Simulation summary

Task: estimate the r2SCAN with a full core hole result for an O atom (neighbours Zn at 2.10 Å (which has 4 O), In at 2.11 Å (4 O), In at 2.28 Å (5 O), In at 2.42 Å (5 O); 2.45 Å from the defect) at an O vacancy (charge 0; the missing O was bonded to 3 In; nearest metals In at 1.7 Å, In at 1.8 Å, In at 2.1 Å, Zn at 3.1 Å and In at 3.2 Å) in amorphous InGaZnO4 (1 eV broadening, energy scale calibrated to ZnO's measured peak) (remark: not checked against measurements; a learned potential made the glass).
Answer: peak cross-section of the O K-edge absorption (1st of 2 peaks) 0.76 Mb and peak cross-section of the O K-edge absorption (2nd of 2 peaks) 1.00 Mb